Computed values

At the r2SCAN+rVV10//rev-vdW-DF2 level, WCl₆(g) + 6 Zn(C₂H₅)₂(g) → W(s) + 6 Zn(C₂H₅)Cl(g) + 6 C₂H₄(g) + 3 H₂(g) (remark: this method missed its lab check, putting depositions too far uphill) shows an electronic reaction energy of 0.73 eV, a reaction free energy with each gas at 1 bar (200 °C) of -5.52 eV, a reaction free energy with each gas at 1 bar (300 °C) of -6.64 eV and a reaction free energy with each gas at 1 bar (400 °C) of -7.75 eV.